{"compound": "hydroxylated α-cristobalite SiO2(101) (single silanols, 4.9 OH/nm²)", "system": "C atom (in CH4AlO; bonded to 3 H and Al) of the adsorbed product of the step O-AlMe2* + H2O → O-AlMe(OH)* + CH4 (earlier: AlMe3 monomer binds at O-H and loses Me as CH4), surface coverage 0.61 nm⁻²", "method": "PBEsol ΔSCF on r2SCAN+rVV10 geometries", "remark": "not checked against measurements; the product may have lower forms", "C 1s binding energy shift relative to C bonded to 3 H and Al in gas-phase trimethylaluminum [eV]": -0.34}
{"compound": "interstitial H in a-InGaZnO4 at a reduced density of 5.53 g/cm³", "system": "average over samples", "method": "DD-PBE0 + transition-state theory with r2SCAN prefactors", "remark": "a learned potential made the glass; the activation energy is too high, to judge by measurements", "activation energy of the defect's diffusivity at charge +1, 100 to 400 °C [eV]": 1.31}
{"compound": "gaseous Fe(chd)(CO)2⁻", "system": "doublet, anion of: dicarbonyl(1,3-cyclohexadiene)iron", "method": "ωB97X-D3(BJ)", "lowest spin population on any one carbonyl ligand from Hirshfeld analysis": -0.06, "highest Hirshfeld spin population among the CO ligands": -0.05}
{"compound": "hydroxylated α-Al2O3(0001) slab with 15.3 bridging OH per nm² of surface", "system": "ordered monolayer of the silanetriol C12H25F3O3Si (O-H* + R-Si(OH)3 → O-Si(OH)2R* + H2O, R = 12,12,12-trifluorododecyl), surface density 3.41 molecules per nm², 2 in each cell", "method": "rev-vdW-DF2", "remark": "not checked against measurements; the silanes aren't cross-linked", "average reaction energy per adsorbate (uncoated surface and gas as reference, negative = favourable) [eV]": -1.40, "SAM formation energy per area vs the unfunctionalized surface and gas-phase precursor (favorable when negative) [eV/nm²]": -4.8}
{"compound": "monoclinic HfO2", "space_group": "P21/c", "system": "In replacing Hf paired with N replacing O, charge +1, at a 3-fold site of O, C1 symmetry, local vibrational mode: the only one, mainly a stretch of O-N", "method": "HSE06 at r2SCAN's lattice", "remark": "its lab check passed, but had no case like this", "ν_harm [cm^-1]": 1043}
{"compound": "dissociation of adsorbed SiClI3 into SiClI2* and I* on Si-terminated Mo3Si(110)", "method": "rev-vdW-DF2", "remark": "this method missed its lab check; the barrier may be too low, as DFT didn't follow the whole path", "activation barrier relative to the adsorbed reactant [eV]": 0.18, "saddle-point energy with respect to the gaseous reactant [eV]": -2.26}
{"compound": "TiN(001)/a-HfO2/TiN(001) MIM structure with 5.2 added oxygen atoms per nm²", "system": "O atom (bonded to 2 Hf at 2.05 to 2.07 Å and 1 Ti at 2.13 Å; 2.4 Å from the defect's centre; 2.1 Å into the amorphous HfO2 from the electrode's outer plane) at interstitial O (1.5 Å into the amorphous HfO2 from the electrode's outer plane) in a stack", "method": "r2SCAN ΔSCF", "remark": "atoms' shifts narrowly missed their lab check; one small model of the interface; the stack has a lower, rebuilt form; includes a wider rearrangement of the stack; atoms move off their sites", "O 1s chemical shift relative to the same atom in the absence of the defect [eV]": -0.53}
{"compound": "4-atom W nucleus on an Ir(111) substrate", "system": "putative global minimum, unreacted with the surface", "method": "RPBE", "remark": "the same calculation in r2SCAN+rVV10 missed its lab check", "per-atom dissociation energy of the supported cluster into isolated adatoms [eV]": 0.19, "detachment energy of one atom to an isolated adatom [eV]": 0.12, "energy per metal atom referenced to the bulk phase of the metal [eV]": 1.34, "mean adsorption energy per atom relative to free atoms (positive = exothermic) [eV]": 6.32, "energy required to break up into separate 2- and 2-atom clusters on the surface [eV]": 1.38}
{"compound": "CuCl2(001)", "system": "top Cu atom (originally bonded to 4 Cl) carrying 1 PMe3, cell area 1.67 nm²", "method": "r2SCAN+rVV10", "remark": "a lower magnetic state may exist; a state may be metastable", "atoms-in-molecules (AIM) Bader charge of Cu [e]": 0.84, "combined Bader charge of the ligands [e]": 0.47, "displacement of the Cu atom away from the surface [Å]": 1.46, "shortest Cu–surface bond length [Å]": 2.30, "number of bonds anchoring the copper atom to the surface that remain": 4}
{"compound": "amorphous In-Zn oxide (In:Zn = 1:3)", "system": "In atom (with a share of the trapped electrons; neighbours O at 2.07, 2.12, 2.15 and 2.21 Å; nearest metal Zn at 2.84 Å; 2.03 Å from the defect) at an O vacancy (charge 0; the missing O was bonded to 2 In and 2 Zn; nearest metals Zn at 1.6 Å, In at 2.0 Å, Zn at 2.2 Å, In at 2.6 Å and Zn at 2.7 Å)", "method": "LAK ΔSCF on r2SCAN geometries", "remark": "not checked against measurements; a learned potential made the glass; it may ionize in a larger cell", "In 3d core-level binding energy shift relative to the In average in the defect-free film [eV]": -0.40}
{"compound": "H abstraction from adsorbed cyclo[C(CH2CH3)CH2CH2CH2CH] giving adsorbed cyclo[C(CH2CH3)CH2CH2CHCH] and adsorbed H on Ni-terminated δ-Ni2Si(100) (b < a < c setting)", "method": "RPBE//rev-vdW-DF2", "remark": "not checked against measurements", "reaction energy with each species adsorbed separately [eV]": 0.40}
{"compound": "Si", "system": "interstitial Tc atom, M_tot = 0 μ_B at q = +1, M_tot = 1 μ_B at q = 0", "method": "DD-r2SCAN", "configuration coordinate displacement ΔQ for the +1/0 transition [amu^½ Å]": 0.40, "peak atomic displacement for the +1/0 charge-state pair [Å]": 0.01}
{"compound": "YRu2P2", "space_group": "I4/mmm", "system": "r2SCAN lattice parameters and atomic positions", "method": "r2SCAN + Boltzmann transport with a constant relaxation time", "remark": "this method missed its lab check on Hall coefficients for a constant mean free path", "ordinary RH at 295 K (H ∥ a, low-field limit, negative if electron-like) [×10⁻¹⁰ m³/C]": 5.33, "initial slope dρ_H/dB of the ordinary Hall resistivity at 295 K for B ∥ c (negative if electron-like) [×10⁻¹⁰ m³/C]": 2.57, "orientationally averaged weak-field ordinary Hall coefficient at 295 K [×10⁻¹⁰ m³/C]": 4.41}
{"compound": "amorphous In-Ga-Zn oxide (In:Ga:Zn = 3:1:2)", "system": "O atom (bonded to 2 In and 1 Zn at 1.96 to 2.07 Å), defect-free, quenched sample 4", "method": "r2SCAN with semicore states", "remark": "such values missed their lab check; a learned potential made the glass", "¹⁷O quadrupole coupling constant (C_Q) [MHz]": -4.25}
{"compound": "atomic H adlayer on the Si/Ti-terminated C54-TiSi2(131) surface (a < b < c)", "system": "A = 1.11 nm²", "method": "RPBE//rev-vdW-DF2", "remark": "not checked against measurements", "adsorbate formation energy averaged over the layer, 0.9 nm⁻², with the chemical potential set by H2(g) [eV]": -0.10, "adsorbate formation energy averaged over the layer, 2.7 nm⁻², with the chemical potential set by H2(g) [eV]": -0.07, "adsorbate formation energy averaged over the layer, 5.4 nm⁻², with the chemical potential set by H2(g) [eV]": -0.05, "adsorbate formation energy averaged over the layer, 8.1 nm⁻², with the chemical potential set by H2(g) [eV]": -0.05, "adsorbate formation energy averaged over the layer, 10.9 nm⁻², with the chemical potential set by H2(g) [eV]": -0.06, "adsorbate formation energy averaged over the layer, 13.6 nm⁻², with the chemical potential set by H2(g) [eV]": -0.04}
{"compound": "Ni + La system (two neutral atoms in free space)", "system": "lowest-energy state found, with respect to the isolated atoms", "method": "scalar-relativistic ωB97M-V", "remark": "not checked against measurements", "interatomic potential at 0.3 Å [eV]": 9457.7, "interatomic potential at 0.35 Å [eV]": 6348.5, "interatomic potential at 0.4 Å [eV]": 4438.3, "interatomic potential at 0.45 Å [eV]": 3113.7, "interatomic potential at 0.5 Å [eV]": 2218.6, "interatomic potential at 0.6 Å [eV]": 1212.8}
{"compound": "amorphous SiOₓ with x = 1.75 (modelled as Si40O70)", "system": "reaction Si-O + HF → Si-F + H-O of one molecule with one Si-O bond, at one 1.62 Å bond picked as typical, with the attacked Si bonded to 4 O, and the leaving O to 2 Si at an angle of 135° to the bond, in the product", "method": "r2SCAN+rVV10", "remark": "the glass is a bond-switching model; the attacked bond doesn't fully break", "distance between the attacked Si and the leaving O [Å]": 1.87, "distance of the molecule's fluorine atom from the attacked silicon atom [Å]": 1.67, "distance of the transferred hydrogen atom from the molecule's fluorine atom [Å]": 3.21, "distance between the leaving-group oxygen and the transferring hydrogen [Å]": 0.99}
{"compound": "bare (111)-oriented bixbyite In2O3 surface", "system": "etch step CF4(g) → CF3 (on 1 O) + F (on 2 In) (CF4 breaking its C-F bond), in-plane cell area of 1.78 nm²", "method": "r2SCAN+rVV10", "remark": "not checked against measurements", "pre-reaction adsorption energy (negative = favorable) [eV]": -0.34, "reaction energy ΔEr (product relative to isolated reactants) [eV]": -2.32}
{"compound": "bare Ru(0001) slab", "system": "full inhibitor layer of (dimethylamino)dimethyl(3,3,3-trifluoropropyl)silane (bound by SiMe2(C2H4CF3)(NMe2) → SiC7H15NF3* + ½ H2), 1.57 nm² periodic slab, molecular surface concentration 1.9 nm⁻²", "method": "optB88-vdW//r2SCAN+rVV10", "remark": "r2SCAN+rVV10 missed its lab check on layers' densities and losses", "average ΔE of reaction per molecule [eV]": -1.17, "reaction energy for re-adsorption of the most weakly bound molecule [eV]": -1.00}
{"compound": "oxidative addition Rh(acac)(g) + H2(g) → RhH2(acac)(g)", "system": "acac: acetylacetonate", "method": "transition-state theory with Eckart tunneling on CCSD(T)//ωB97X-D3(BJ)", "remark": "the same calculation in ωB97M-V missed its lab check on rates; in ωB97M-V at 300 °C it's limited by collisions, so only an upper bound; a ground state's spin is unsure; a lower saddle may exist; needs a change of spin, so may be far slower; overstated, as the saddle lies below the reactants; may be far slower at low pressure; its basis overbinds saddles with such heavy atoms, so the barrier is probably too low", "log₁₀ k∞ at 100 °C (singlet PES, k∞ in cm³ molec⁻¹ s⁻¹)": -8.8, "log₁₀ k∞ at 200 °C (singlet PES, k∞ in cm³ molec⁻¹ s⁻¹)": -8.8, "log₁₀ k∞ at 300 °C (singlet PES, k∞ in cm³ molec⁻¹ s⁻¹)": -8.7, "log₁₀ k∞ at 400 °C (singlet PES, k∞ in cm³ molec⁻¹ s⁻¹)": -8.7}
{"compound": "MgPt5As", "space_group": "P4/mmm", "system": "r2SCAN lattice parameters and atomic positions", "method": "r²SCAN", "⟨vF⟩ [×10⁵ m/s]": 6.28}
{"compound": "one Ir atom on free-standing single-layer trigonal-prismatic (1H) MoS2 with one top-face S vacancy, at 2% biaxial tensile strain", "method": "HSE06+rVV10 on r2SCAN+rVV10 geometries", "remark": "not checked against measurements; from below, a trap on the path costs more to leave", "through-layer migration barrier for an atom landing on the upper face, relative to its landing site [eV]": 2.72, "activation energy for passing through the sheet from below, starting from the landing site [eV]": 0.34}
{"compound": "InGaZnO4 (R3m) with [Hf_Zn] = 7.7×10²⁰ cm⁻³ (6.25% of all Zn sites)", "system": "layered Ga/Zn ordering, periodically repeated neutral impurities, r2SCAN lattice of the pure host crystal, spin-orbit coupling not included", "method": "r²SCAN", "remark": "not checked against measurements", "folding-corrected band slope dE/dk at the Fermi surface relative to the undoped band's": 1, "Bloch character of the unfolded band at the Fermi energy [%]": 99, "Hf contribution to the band at the Fermi level [%]": 0.5, "projected weight of the undoped band on the atom to be replaced, at the Fermi surface [%]": 0.5}
{"compound": "Ge–Te bond cleavage in GeH2(OH)-TeGeH3 (a cluster model of GeTe) by HBr in aqueous solution", "system": "direct mechanism with no adduct intermediate, 3 additional explicit waters, preformed etchant complex at 1 mol/L", "method": "r2SCAN-D4/SMD//B3LYP-D4", "remark": "this method missed its lab check; the vibrations don't confirm a saddle", "free energy of activation ΔG_act (25 °C, max. rise from reactants or any prior minimum) [kJ mol⁻¹]": 63.3, "decadic logarithm of the Eyring–Polanyi rate per bond in s⁻¹ at 25 °C with the pre-formed etchant complex at 1 mol dm⁻³": 1.7}